Computed values

N4Si3 (P6_3/m), β-Si3N4 prototype, uniaxial strain εzz with z ⊥ (10-10), εxx = εyy = εxy = 0 by r2SCAN meta-GGA → Si-N bond length (most elongated bond of this type) under a tensile strain of 15% 1.948 Å, Si-N bond length (most elongated bond of this type) under a tensile strain of 18% 2.056 Å, Si-N bond length (most elongated bond of this type) under a tensile strain of 19.5% 2.153 Å, Si-N bond length (most elongated bond of this type) under a tensile strain of 20.2% 2.220 Å, Si-N bond length (most elongated bond of this type) under a tensile strain of 21% 2.808 Å, Si-N bond length (most elongated bond of this type) under a tensile strain of 21.8% 2.981 Å